When HfW3O8 (C2/m, #12) is calculated with revPBE (remark: doubtful: it includes the strain energy of another functional's geometry), the ΔHf is -1.95 eV per atom.

When LiZrNbAg (Pmm2, #25) is calculated with SevenNet-l3i5 (machine-learned potential), the ΔHf is 0.23 eV per atom.

When CSi5 (Amm2, #38) is calculated with PBE, the ΔHf is 0.28 eV per atom.

We ran PBE on RuNiAl2 (P4/mmm) and found that its ΔHf is -0.68 eV per atom.

We ran SevenNet-0+D3(BJ) (machine-learned potential) on GaSbSe2Te (R3m, #160) and found that its ΔHf is -0.31 eV per atom.

When PbZnSSe (P4/mmm, #123) is calculated with r2SCAN, the ΔHf is -0.47 eV per atom.

When ZnAl2P2I2 (C2, #5) is calculated with MACE-MPA-0 (machine-learned potential), the ΔHf is -0.38 eV per atom.

When TaVN2 (P-6m2) is calculated with MACE-MPA-0 (machine-learned potential), the ΔHf is -0.95 eV per atom.

When In2GaP3 (P3m1, #156) is calculated with PBEsol, the ΔHf is -0.24 eV per atom.

We ran PBE on Y4Mn13B4 (Cmmm, #65) and found that its ΔHf is 0.10 eV per atom.

We ran PBE on Sc2PbZrO6 (Pmn21) and found that its ΔHf is -2.96 eV per atom.

We ran PBE+D3(BJ) on InGaSeTe (P-6m2) and found that its ΔHf is -0.35 eV per atom.